Computed values

## PbC2N2S2 in No. 15, neutral N_S defect, 28-atom simulation cell
HSE06 results
mean outward shift of the defect site's first shell of neighbours: 0.017 Å
largest shift of a host atom: 0.270 Å

## Zr3S4Te2 in No. 156, neutral V_Zr defect (site 2 of 3), 36-atom simulation cell
rev-vdW-DF2 results
remark: doubtful: the cell, or its vacuum, may be too small for this result
density of states within about 0.4 eV of the Fermi level: 0.277 states/eV per atom

## LaBrI2, 2D sheet
PBEsol results
ionization potential: 6.15 eV

## Sc5GeTe5 in C2/m, (100) surface, 6.0 Å film
SG4 results
remark: doubtful: it includes the strain energy of another functional's geometry
surface energy: 1.10 J/m²